DFT (PBEsol) run on Ge₆SiC (P3m1) finished: cell volume per atom = 19.6 Å³/atom
DFT (PBEsol) run on Au₆PdTi (C2/m) finished: cell volume per atom = 16.4 Å³/atom
r2SCAN meta-GGA run on Ru₃WNbV (P4mm), +1.6% biaxial strain in the (001) plane, other dimensions held finished: density of states within about 0.2 eV of the Fermi energy = 0.845 states/eV per atom, ΔE vs. the undeformed cell = 11.84 meV per atom, mean biaxial stress (tension positive) = 7.999 GPa
rev-vdW-DF2 run on MgGeO3 (P4mm) (remark: doubtful) finished: directionally averaged hole effective mass (harmonic mean) = 1.188 m_0
DFT (PBEsol) run on Sn₂Cu₂Ca (P4/nmm) finished: formation energy = -0.32 eV/atom
HSE06 hybrid DFT run on Pt₃PdSi₄ (Cm) (remark: doubtful: it includes the strain energy of another functional's geometry) finished: formation energy = -0.77 eV/atom
N12-SX run on rutile tungsten dioxide (P4₂/mnm), at 4.5 GPa finished: density of states within about 0.2 eV of the Fermi energy = 0.146 states/eV per atom
DFT (PBEsol) run on LaAsO₃ (R3m) (remark: doubtful: two programs disagree under PBEsol) finished: directionally averaged hole effective mass (harmonic mean) = 3.508 m_0